Computed values

We ran DFT-PBEsol on orthorhombic calcium copper oxide CaCu2O4 (Ccce, no. 68) and found that its density is 4.39 g/cc and its ΔE vs. competing phases is 90 meV/atom.